Formula & Symmetry & Theory & Result \\
\hline
fluorite-type radium fluoride & - & r²SCAN & coherence fraction κ_C/(κ_P + κ_C) at 300 K from r2SCAN BTE calculations 1 %; lattice thermal conductivity anisotropy ratio κ_max/κ_min at 300 K (BTE, r2SCAN) 1.00; lattice thermal conductivity along the least conductive direction at 300 K (BTE, r2SCAN) 8.63 W/m-K; mean relative phonon linewidth at 300 K (BTE, r2SCAN) 2.4 %; largest principal value of the r2SCAN BTE lattice thermal conductivity tensor at 300 K 8.63 W/m-K; Λ_50 at 300 K (phonon BTE, r2SCAN) 64.1 nm \\
Ca₃Ga₂P₄ & C2/c, No. 15 & Boltzmann equation in r²SCAN & coherence fraction κ_C/(κ_P + κ_C) at 300 K from r2SCAN BTE calculations 14 %; mean κ_lat at T = 300 K obtained by solving the phonon Boltzmann equation with r2SCAN force constants 2.11 W/m-K; lattice thermal conductivity anisotropy κ_max/κ_min at 300 K (r2SCAN) 1.3; κ_lat along the lowest-conductivity axis (T = 300 K, r²SCAN) 1.77 W/m-K; mean phonon Γ/ω (r2SCAN, 300 K) 2.8 % \\
Rh2O3 & R-3c & r²SCAN & coherence fraction κ_C/(κ_P + κ_C) at 300 K from r2SCAN BTE calculations 0.0 %; lattice thermal conductivity anisotropy ratio κ_max/κ_min at 300 K (BTE, r2SCAN) 1.01; lattice thermal conductivity along the least conductive direction at 300 K (BTE, r2SCAN) 66.47 W/m-K; mean relative phonon linewidth at 300 K (BTE, r2SCAN) 0.4 %; largest principal value of the r2SCAN BTE lattice thermal conductivity tensor at 300 K 66.81 W/m-K; Λ_50 at 300 K (phonon BTE, r2SCAN) 172.6 nm \\
Cu₂MgSiSe₄ & Pmn2₁, No. 31 & r²SCAN & coherence fraction κ_C/(κ_P + κ_C) at 300 K from r2SCAN BTE calculations 4 %; lattice thermal conductivity anisotropy ratio κ_max/κ_min at 300 K (BTE, r2SCAN) 1.22; lattice thermal conductivity along the least conductive direction at 300 K (BTE, r2SCAN) 3.08 W/m-K; mean relative phonon linewidth at 300 K (BTE, r2SCAN) 2.3 %; largest principal value of the r2SCAN BTE lattice thermal conductivity tensor at 300 K 3.76 W/m-K; Λ_50 at 300 K (phonon BTE, r2SCAN) 130.0 nm \\
BePdS₂ & P-4m2, No. 115 & r²SCAN & coherence fraction κ_C/(κ_P + κ_C) at 300 K from r2SCAN BTE calculations 0.0 %; lattice thermal conductivity anisotropy ratio κ_max/κ_min at 300 K (BTE, r2SCAN) 5.42; lattice thermal conductivity along the least conductive direction at 300 K (BTE, r2SCAN) 7.76 W/m-K; mean relative phonon linewidth at 300 K (BTE, r2SCAN) 0.3 %; largest principal value of the r2SCAN BTE lattice thermal conductivity tensor at 300 K 42.03 W/m-K; Λ_50 at 300 K (phonon BTE, r2SCAN) 87.6 nm \\
lithium niobite (LiNbO₂) & - & r²SCAN & coherence fraction κ_C/(κ_P + κ_C) at 300 K from r2SCAN BTE calculations 1 %; lattice thermal conductivity anisotropy ratio κ_max/κ_min at 300 K (BTE, r2SCAN) 5.21; lattice thermal conductivity along the least conductive direction at 300 K (BTE, r2SCAN) 5.30 W/m-K; mean relative phonon linewidth at 300 K (BTE, r2SCAN) 1.5 %; largest principal value of the r2SCAN BTE lattice thermal conductivity tensor at 300 K 27.63 W/m-K; Λ_50 at 300 K (phonon BTE, r2SCAN) 21.2 nm \\
berlinite (aluminium phosphate) & P3₁21, No. 152 & Boltzmann equation in r²SCAN & coherence fraction κ_C/(κ_P + κ_C) at 300 K from r2SCAN BTE calculations 17 %; average lattice thermal conductivity at 300 K (r2SCAN) 3.33 W/m-K; lattice thermal conductivity anisotropy ratio κ_max/κ_min at 300 K (BTE, r2SCAN) 1.93; lattice thermal conductivity along the least conductive direction at 300 K (BTE, r2SCAN) 2.54 W/m-K; mean relative phonon linewidth at 300 K (BTE, r2SCAN) 2.7 % \\